r2SCAN+rVV10 gives polar orthorhombic (Pca21) ZrO2 with Ge on 6.25% of the cation sites, with the dopants filling adjacent cation planes in turn, normal to the polar phase's c axis (stress-free, Zr30Ge2O64 cell, uniform polarization reversal through the tetragonal structure) (remark: this method missed its lab check; the path passes a structure below both polar states; real films switch at far lower fields) a forward intrinsic coercive field (maximum-slope estimate from the switching path) of 8.4 MV/cm and an Ec,int from the path's maximum slope, backward direction of 8.3 MV/cm.

RPBE predicts that the (11-22) twin boundary in WC-type MoP (remark: not checked against measurements) has a specific grain boundary energy of 0.953 J/m^2.

PBEsol + transition-state theory with r2SCAN vibrations gives the Lu monovacancy on C15 Al2Lu(100) with Lu termination (bulk-truncated surface, most stable termination) (remark: the same calculation in r2SCAN missed its lab check on pure metals' adatoms; a lower path may exist; this ideal face wouldn't be stable in equilibrium) a log₁₀[D/(cm² s⁻¹)] of the defect itself at 300 °C in the slower of two perpendicular surface directions of -26.2.

PBEsol on r2SCAN+rVV10 geometries predicts that an MFM capacitor at V = 0 (film: Pca21 Hf0.5Zr0.5O2 (111), both electrodes: Ru (0001)) (6 cation planes thick, ordered alloy, hcp Ru strained to fit the film, abrupt single-domain model, polarization counted from cubic fluorite, with 1/2 O removed and 1/2 N added for each outermost cation at its top interface) (remark: not checked against measurements) has a difference in average electron barrier height of the two interfaces (polarization up minus down) of -0.14 eV and an excess energy of the P↑ state over the P↓ state of -0.26 J/m^2.

r2SCAN on HSE06 geometries predicts that interstitial Ta in β-Si3N4 in P63/m (charge +3, spin 1, about S6 symmetry, nucleus: N with 3 Si at 1.69 to 1.74 Å, 4.47 Å from the atom with the most spin, mean of 6 alike) has a ¹⁴N nuclear quadrupole coupling constant of -2.37 MHz and a Voronoi atomic spin population ρ of 0.004 electrons.

optB88-vdW//rev-vdW-DF2 predicts that the reaction Ru(CH3NC(CH3)NCH2)(Me-amd)* → Ru(Me-amd)* + CH3NC(CH3)NCH2* on Ru/Si-terminated CsCl-type RuSi(110) (Me-amd: N,N'-dimethylacetamidinate) (remark: the same calculation in rev-vdW-DF2 missed its lab check; no saddle, and the path may rise further) has a peak energy of the proposed reaction pathway with respect to the adsorbed reactant of 0.83 eV.

CCSD(T)//ωB97X-D3(BJ) gives the gas-phase dissociative electron attachment e⁻ + ZnEtBr → ZnBr⁻ + C2H5 (remark: not checked against measurements) an Eth (thermochemical, 0 K) of 0.79 eV.

rev-vdW-DF2 on r2SCAN+rVV10 geometries predicts that the reaction Si-Si + NH3 → Si-NH2 + H-Si of one molecule with one Si-Si bond in hydrogenated amorphous silicon, with 10% H (modelled as H12Si108) (at one 2.45 Å bond picked for a low product, with the attacked Si bonded to 1 H and 3 Si, and the leaving Si to 4 Si at angles of 109°, 119° and 122° to the bond) (remark: barely checked against measurements; a learned potential made the glass; other bonds change too; probably about 0.2 eV too low, to judge by coupled cluster on molecules; the highest of 2 saddles; includes the molecule's move from another atom, where it may react more easily) has an activation energy relative to the molecule's lowest-energy state next to the bond of 2.01 eV.